Compound & Space group & Theory & ⟨q$_{Bader}$⟩(Hf) [e] & ⟨q$_{Bader}$⟩(Zr) [e] & ⟨q$_{Bader}$⟩(Fe) [e] \\
\hline
intermetallic HfZrFe$_{10}$ & Pmmm & r2SCAN & 1.61 & 1.61 & -0.32 \\